| Formula | Symmetry | System | Theory | Remark | Result |
|---|---|---|---|---|---|
| low-density amorphous InGaZnO4 (5.53 g/cm³) | - | Ga atom (bonded to 4 O at 1.82 to 1.86 Å), pristine structure from quench run 2 | r²SCAN with semicore states | such values missed their lab check; a learned potential made the glass; the sign means little, as η is near 1 | ⁷¹Ga quadrupole coupling constant (C_Q) -13.4 MHz |
| tetragonal (P42/nmc) ZrO2 with Sn on 18.8% of the cation sites | - | stress-free, one quasi-random Zr26Sn6O64 cell | r2SCAN | not checked against measurements; the tetragonal cell is distorted, and is tetragonal only on average | average high-frequency dielectric constant ε∞ 4.92 |
| the reaction CCHCH2CCCHCHC* → CCH2CHC* + CCHCHC* on Ru(0001) | - | - | harmonic transition-state theory on r²SCAN+rVV10//rev-vdW-DF2 | the same calculation in rev-vdW-DF2 missed its lab check on barriers; close to its periodic image, so may depend on the cell's size | log10 kf(200 °C) in s⁻¹ 4.2; log10 kf(300 °C) in s⁻¹ 5.8; log10 kf(400 °C) in s⁻¹ 6.9; log10 of the reverse rate coefficient in s⁻¹ per surface site at 300 °C, for unit coverages of the reacting species 0.0 |
| ZrSiO4 | I41/amd | vacancy of Si, charge -1, spin 1/2, about C1 symmetry, nucleus: O with 1 O at 1.31 Å, part of the defect and with the most spin | PBEsol on HSE06 geometries | the state is in doubt | isotropic ¹⁷O HFCC -29.4 MHz; electron–nuclear dipolar coupling constant T for ¹⁷O (A∥ = A_iso + 2T) -101 MHz; quadrupolar coupling constant χ of oxygen-17 17.4 MHz; Voronoi spin population of the atom 0.598 electrons |
| amorphous SiO2 film surface with an areal OH density of 4.1/nm² | - | reaction O-[C5H15N2Si]* + MoO2Cl2 → O-MoOCl2(O[C5H15N2Si])* at a full inhibitor layer of tris(dimethylamino)(methyl)silane (bound by SiMe(NMe2)3 + H* → SiC5H15N2* + C2H7N; 1.4 per nm²), slab cell with a surface area of 1.45 nm² | rev-vdW-DF2//r²SCAN+rVV10 | not checked against measurements; one patch of a glass that a learned potential made; other bonds change too; the slab has a lower form | reaction energy from the separated reactants to the adsorbed products -0.72 eV |
| Al8Mo3 intermetallic | C2/m | Mo_Al–V_Al defect complex, lattice parameter β = 101 deg | r²SCAN + transition-state theory with r²SCAN vibrations | this method missed its lab check on diffusion in compounds; a lower path may exist; uses lower magnetic states in which it wasn't relaxed; the path runs obliquely to this direction | log10 of the defect diffusion coefficient along the c axis in cm²/s at 300 °C -23.5 |
| the gas-phase dissociative electron attachment e⁻ + Hhfac → hfac + H⁻ | - | parent molecule: hexafluoroacetylacetone (enol), hfac: the neutral radical of the hexafluoroacetylacetonato ligand | B2GP-PLYP-D3(BJ)//ωB97X-D3(BJ) | not checked against measurements | thermochemical threshold Eth(0 K) 3.75 eV |
| the 180° domain wall on (21-30) in wurtzite GaN | - | an IDB* with a kink every 2½ cells, whose step moves those kinks, at +3% biaxial strain across the polar axis | r²SCAN+rVV10 | not checked against measurements; small changes of the gap are unreliable | computed band gap Eg (of a single domain, on the supercell's k-mesh) 1.98 eV; computed band gap Eg (with the walls, on the supercell's k-mesh) 1.95 eV; valence band maximum relative to that of a single domain 0.03 eV; conduction-band edge shift relative to a single domain 0.01 eV |